{"compound": "ZnYAsO", "space_group": "P4/nmm", "method": "GGA-PBEsol", "G_H [GPa]": 40.55, "E_VRH [GPa]": 104.5, "elastic stiffness coefficient c11 [GPa]": 194.6, "elastic stiffness coefficient c12 [GPa]": 39.45, "elastic stiffness coefficient c13 [GPa]": 44.22}
{"compound": "InAlZnS2Te2", "space_group": "C2", "method": "PET-MAD-S 1.6 (machine-learned potential)", "G_H [GPa]": 21.05, "E_VRH [GPa]": 53.28, "ν_H": 0.266, "longitudinal sound velocity v_l (polycrystalline) [km s⁻¹]": 3.824, "polycrystalline transverse sound velocity [km s⁻¹]": 2.160, "Debye temperature derived from elastic moduli [K]": 236.5}
{"compound": "Co6TaTi5", "space_group": "Cmmm", "method": "EAM (force field)", "G_H [GPa]": 27.93, "E_VRH [GPa]": 78.41, "ν_H": 0.404, "longitudinal sound velocity v_l (polycrystalline) [km s⁻¹]": 4.782, "polycrystalline transverse sound velocity [km s⁻¹]": 1.921, "Debye temperature derived from elastic moduli [K]": 267.8}
{"compound": "W2ZnLu2Pb2O12", "space_group": "R-3", "method": "MACE-MPA-0+D3(BJ) (machine-learned potential)", "G_H [GPa]": 49.32, "E_VRH [GPa]": 130.6, "elastic stiffness coefficient c11 [GPa]": 245.4, "elastic stiffness coefficient c12 [GPa]": 151.7, "elastic stiffness coefficient c13 [GPa]": 89.09, "elastic stiffness coefficient c33 [GPa]": 110.3}
{"compound": "GaNi2RhSc4", "space_group": "R-3m", "method": "MACE-MPA-0 (machine-learned potential)", "G_H [GPa]": 46.14, "E_VRH [GPa]": 120.2, "elastic stiffness coefficient c11 [GPa]": 163.9, "elastic stiffness coefficient c12 [GPa]": 74.82, "elastic stiffness coefficient c13 [GPa]": 66.88, "elastic stiffness coefficient c33 [GPa]": 169.9}
{"compound": "Co7Ir5", "space_group": "P3m1", "method": "MACE-MPA-0 (machine-learned potential)", "remark": "not the ground state", "G_H [GPa]": 134.8, "E_VRH [GPa]": 347.6, "elastic stiffness coefficient c11 [GPa]": 524.9, "elastic stiffness coefficient c12 [GPa]": 209.0, "elastic stiffness coefficient c13 [GPa]": 148.4, "elastic stiffness coefficient c33 [GPa]": 432.8}
{"compound": "La5CSe4", "space_group": "I4", "method": "SevenNet-0 (machine-learned potential)", "G_H [GPa]": 28.29, "E_VRH [GPa]": 74.09, "elastic stiffness coefficient c11 [GPa]": 121.9, "elastic stiffness coefficient c12 [GPa]": 43.25, "elastic stiffness coefficient c13 [GPa]": 29.33, "elastic stiffness coefficient c33 [GPa]": 135.3}
{"compound": "GaAuCu2Se4", "space_group": "I-42m", "method": "PET-MAD-S 1.6 (machine-learned potential)", "G_H [GPa]": 18.22, "E_VRH [GPa]": 50.19, "elastic stiffness coefficient c11 [GPa]": 81.39, "elastic stiffness coefficient c12 [GPa]": 62.34, "elastic stiffness coefficient c13 [GPa]": 60.70, "elastic stiffness coefficient c33 [GPa]": 83.35}